Simulation summary

Cs₂NaRhH₆ (space group P3̄m1) by r²SCAN → electron effective mass in the ab plane 0.83 m_e, effective mass of electrons along the crystallographic c axis 1.3 m_e